compound; theory; remark; exchange rate per path for step descent at 25 °C [s⁻¹]; exchange rate per path for step descent at 100 °C [s⁻¹]; exchange rate per path for step descent at 250 °C [s⁻¹]; exchange rate per path for step descent at 400 °C [s⁻¹]
a single Fe adatom at a close-packed step of Mo(110); transition-state theory on r2SCAN+rVV10; "this method missed its lab check on barriers; the slab's magnetism may be an artefact; the prefactor is assumed, and may be tenfold off"; 0.00016; 0.27; 1300; 140000
a single Pt adatom at an A step (with a square microfacet) of Ni(111); transition-state theory on RPBE; "the same calculation in r2SCAN+rVV10 missed its lab check on barriers; the prefactor is assumed, and may be tenfold off"; 2.5e+08; 1.4e+09; 1e+10; 3.1e+10
a single Bi adatom at a close-packed step of Cu(100); transition-state theory on r2SCAN+rVV10; "this method missed its lab check on barriers; the prefactor is assumed, and may be tenfold off"; 160; 16000; 3.3e+06; 6.1e+07
single tungsten adatom at an A-type step, with its square microfacet, on Ir(111); transition-state theory on PBEsol with r2SCAN+rVV10's prefactor; "the same calculation in r2SCAN+rVV10 missed its lab check on barriers; the prefactor is assumed, and may be tenfold off"; 43; 6500; 2e+06; 4.8e+07